DFT results

crystal & system & functional & remark & result \\
\hline
polar orthorhombic (Pca21) HfO2 with Y on 6.25% of the cation sites, compensating vacancies on 1.56% of the O sites and uncompensated vacancies on 3.12% of the O sites & stress-free, one quasi-random Hf30Y2O61 cell, uniform polarization reversal through the tetragonal structure & r2SCAN+rVV10 & an electronic state is unsure & volume per cation site (at the transition state) 33.35 Å³; calculated band gap (at the transition state) 1.11 eV \\
polar orthorhombic (Pca21) HfO2 with Bi on 6.25% of the cation sites and compensating vacancies on 1.56% of the O sites & stress-free, one quasi-random Hf30Bi2O63 cell & r2SCAN+rVV10 & - & volume per cation site 33.64 Å³; mean polar displacement of the anions from their fluorite sites 0.275 Å \\
Mg/Ti co-doped zinc-blende Al0.67Sc0.33N (2.08% Mg and 2.08% Ti, as fractions of cation sites) & zero external stress, random alloy modelled by one Al30Sc16TiMgN48 SQS & r2SCAN+rVV10 & - & volume per cation site 23.43 Å³ \\
wurtzite-structure AlN alloyed with In at 8.33% cation-site occupancy, In atoms filling entire columns along c & Al44In4N48 cell at zero stress, uniform ferroelectric switching through the h-BN-like structure & r2SCAN+rVV10 & - & volume per cation site (at the transition state) 20.26 Å³; c/a ratio (at the transition state) 1.278; calculated band gap (at the transition state) 3.23 eV \\
monoclinic HfO2, space group P21/c, doped with aluminum (6.25% of cation sites) and containing 1.56% compensating oxygen vacancies & in-plane cell vectors of the polar phase's (001) plane scaled by -2% biaxial strain, own orientation of lowest energy, one special quasi-random Hf30Al2O63 cell & r2SCAN+rVV10 & - & volume per cation site 33.03 Å³; mean in-plane stress (positive if tensile) -8.4 GPa \\
ZrO2 (polar orthorhombic Pca2₁) doped with Mg on 3.12% of the cation sublattice and charge-balanced by vacancies on 1.56% of O sites & (111) epitaxial film, -1% biaxial strain, alloy modeled by one Zr31MgO63 SQS, polarization reversal of 32 formula units along the lowest path found without constraints & r2SCAN+rVV10 & - & volume per cation site (at the transition state) 33.66 Å³; calculated band gap (at the transition state) 4.30 eV \\
Ge-doped, O-deficient polar orthorhombic Pca2_1 ZrO2 with Ge on 3.12% of cation sites and uncompensated vacancies on 1.56% of O sites & stress-free, one SQS (Zr31GeO63), homogeneous switching, polar layers become spacers and spacers become polar & r2SCAN+rVV10 & the band's highest image may be no saddle & volume per cation site (at the transition state) 34.08 Å³; calculated band gap (at the transition state) 2.91 eV \\
tetragonal (P42/nmc) ZrO2 with Ca on 3.12% of the cation sites and compensating vacancies on 1.56% of the O sites & clamped to the polar phase's (111) plane at +1% biaxial strain, in its own lowest orientation, one quasi-random Zr31CaO63 cell & r2SCAN+rVV10 & - & volume per cation site 34.07 Å³; mean in-plane stress (positive if tensile) 2.9 GPa \\
Si-doped polar orthorhombic (Pca2_1) HfO2 with Si on 6.25% of cation sites, the dopants filling adjacent cation planes normal to the polar phase's c axis in turn & unclamped Hf30Si2O64 supercell, homogeneous polarization inversion via centrosymmetric Pbcm, O shifting across the cation planes & r2SCAN+rVV10 & - & volume per cation site (at the transition state) 32.06 Å³; calculated band gap (at the transition state) 4.68 eV \\
polar Pca2₁ phase of HfO2 with 6.25 cat.% Lu and 6.25 cat.% Nb & stress-free, one SQS (Hf28Lu2Nb2O64), homogeneous switching, polar layers become spacers and spacers become polar & r2SCAN+rVV10 & another path to the same state is lower & volume per cation site (at the transition state) 35.32 Å³; calculated band gap (at the transition state) 3.94 eV \\
zb-Al0.67Sc0.33N with 6.25% of the cations replaced by Ca and 2.08% of the N sites left vacant for charge compensation & zero external stress, random alloy modelled by one Al29Sc16Ca3N47 SQS & r2SCAN+rVV10 & - & volume per cation site 24.13 Å³ \\
Hf0.5Zr0.5O2 (polar orthorhombic Pca2₁) doped with Dy on 6.25% of the cation sublattice and charge-balanced by vacancies on 1.56% of O sites & stress-free, one SQS (Hf15Zr15Dy2O63), homogeneous switching, polar layers become spacers and spacers become polar & r2SCAN+rVV10 & 4f levels left out & volume per cation site (at the transition state) 33.87 Å³; calculated band gap (at the transition state) 4.08 eV \\